Computed values

Ti2Ir2Sn in P4/mbm by r2SCAN+SOC => average DOS within approximately ±0.4 eV of the Fermi level 0.399 states/eV per atom
Cu2NiAsS4 in I-42m by PBEsol+DMFT => calculated energy gap 0.00 eV
BeHgS2(010) in Pmn2_1, 22.9 Å slab by DFT-LDA => VBM depth below vacuum 5.70 eV
KLiTlSb(11-20) in R3m, 7.1 Å slab by r2SCAN meta-GGA => surface energy γ 0.37 J/m^2
La4Ag3Cu in P4/mmm by HSE03 => average DOS within approximately ±0.2 eV of the Fermi level 0.882 states/eV per atom
Sc2FeS4 in I4_1/amd, Al_{Fe} defect, 1-in-4 replacement by HISS => total spin magnetic moment of the cell 11.98 μB, highest spin moment of any atom 3.522 μB
RbCo3O6, film, in (010) orientation,, ≈13-Å-thick layer with the outermost Co substituted by Rh, indices in the ordered crystal's lattice basis by DFT (PBEsol) => magnetic moment 0.20 μB per atom
TiNbSb(100) in I4mm, 8.8 Å slab by DFT (PBEsol) => average DOS within approximately ±0.2 eV of the Fermi level 0.928 states/eV per atom
B2 RhGa, Rh_{Ga}× defect, 32 atoms/cell by OFR2 => average DOS within approximately ±0.4 eV of the Fermi level 0.436 states/eV per atom
Ge5Si in C2/m by MGGAC => calculated max. energy gap near EF 1.179 eV, calculated HOMO-LUMO energy gap ΔEHL 1.179 eV
Sr2GeS4 in P2_1/m, Pb_{Sr} defect (site 2 of 2), 1-in-8 replacement by DFT (PBEsol) => substitutional energy 3.48 eV
IrCo(10-11) in R-3m, 6.8 Å slab by HSE06 hybrid DFT (remark: doubtful: it includes the strain energy of another functional's geometry) => surface energy γ 2.36 J/m^2